Calculated properties

Compound  Symmetry  Case  Theory  Remark  Result
CsKSnCl6  F-43m  -  MS2  doubtful  reciprocal of the direction-averaged inverse hole effective mass 1.786 m_e
MoHfCN  P3m1  -1.5% biaxial strain in the (0001) plane  PET-OMat-S (machine-learned potential)  -  E_strain 8.962 meV/atom; average in-plane stress (tensile positive) -8.979 GPa
neodymium oxychloride (NdOCl)  Cmme  on the lattice of NdOBr  DFT-PBEsol  -  largest on-site spin moment 2.831 μB
BiLaS3  P3m1  on the lattice of LaYS3  GW (G0W0@PBE)  -  calculated minimum vertical band gap 2.059 eV